First-principles data

Calculations on the ligand transfer F* + Al(CH3)3 → CH3* + AlF(CH3)2, which hands CH3 to a top Zn atom (originally bonded to 4 F and 1 O) on fluorinated wurtzite ZnO(10-10) with 11.9 F/nm² (cell area 1.34 nm²) with r2SCAN+rVV10 (remark: the surface is metastable, as it has a lower form) yield a length of the new C-Zn bond in the product of 1.95 Å.